{"compound": "amorphous SiO2 with 4.1 OH per nm²", "system": "reaction O-H* + HfCp(NMe2)3 → O-Hf(C5H5)(NMe2)2* + HNMe2 (HfCp(NMe2)3 = (cyclopentadienyl)tris(dimethylamido)hafnium) at a full inhibitor layer of pivalic acid (bound by tBuCOOH + OH* → C5H9O2* + H2O; 2.8 per nm²), 1.45 nm² cell", "method": "HSE06-D3(BJ)//r²SCAN+rVV10", "remark": "not checked against measurements; a spectator ligand has slipped on or left its metal; one patch of a glass that a learned potential made; the slab has a lower form", "apparent activation energy relative to the separated reactants [eV]": 0.57, "activation energy E_a referenced to the adsorbed state [eV]": 1.52, "change in transition-state energy on inhibition, inhibited minus uninhibited, most favourable site on each surface [eV]": 2.24, "E(adsorbed products) − E(separated reactants) [eV]": 0.35, "reaction energy including product desorption, relative to the separated reactants [eV]": 0.00}